DFT results

Calculations on orthorhombic TiSiO4 (space group Cmmm) with DFT-HSE06 yield a theoretical largest spacing between adjacent energy levels near the Fermi level of 2.641 eV and a theoretical ε(lowest unoccupied) − ε(highest occupied) of 2.641 eV.

Calculations on a neutral vacancy on the boron sublattice (V_{B}) in orthorhombic BPS4 (space group I222) ((001)-oriented, in-plane biaxial strain of +2.4%, supercell size 36 atoms) with r2SCAN+D3(BJ) yield a cell spin magnetic moment of 2.963 μ_B and a maximum local spin moment of 0.328 μ_B.